First-principles data

BEEF-vdW (VASP, free layers: 2, k points: 12, layers: 4) predicts that the O2/Ta(110) system at 3/4 ML O precoverage has a ΔE‡(O2 dissociation) of 0.00 eV, an energy of dissociative adsorption of O2 of -7.31 eV and a surface work function (WF) before interaction with the incident O2 of 5.60 eV. CCSD(T) at the basis limit predicts that the insertion of SnCl2 into H3Si-SiH3 has a ΔE‡ for insertion of 150.75 kJ mol⁻¹, a ΔE_r of -26.81 kJ mol⁻¹ and a ΔE_ST of the inserting species of 276.66 kJ mol⁻¹. PET-MAD (a learned potential) predicts that B hopping along Si²⁺-O-Si³⁺ at a Si(001)/SiO2 interface, model B (across 19: Si-O-Si 148°) with charge +1 has a migration barrier of 2.07 eV. HSE06 (VASP, free layers: 2, k points: 12, layers: 4) gives O/Cu(111) (ε = +0.5%) an adsorption energy of atomic oxygen at 1/4 monolayer coverage of -1.12 eV, a differential adsorption energy of oxygen on going from 1/4 to 1/2 monolayer of 0.29 eV and a work function shift at 1/4 ML coverage of 1.28 eV.